Simulation summary

GFN1-xTB (tight binding) gives TiSnSi8C10 [R3m] an isotropic shear modulus μ (Hill approximation) of 109.7 GPa, a Young's modulus E in the Hill approximation of 277.1 GPa, an elastic stiffness c11 of 382.9 GPa, an elastic stiffness c12 of 128.5 GPa, an elastic stiffness c13 of 88.31 GPa and an elastic stiffness c33 of 382.5 GPa.

SevenNet-l3i5 (machine-learned potential) predicts that K4Ag2SbAs [No. 38] has an isotropic shear modulus μ (Hill approximation) of 7.49 GPa, a Young's modulus E in the Hill approximation of 19.49 GPa, a highest phonon frequency at q = 0 for the cell used in the calculation of 210.9 cm-1, an E_mix (ref. K2AgAs and K2AgSb, both Cmcm) of 3.066 meV per atom, a VRH Poisson's ratio of 0.301 and a longitudinal wave speed cL in a polycrystal of 2.719 km/s.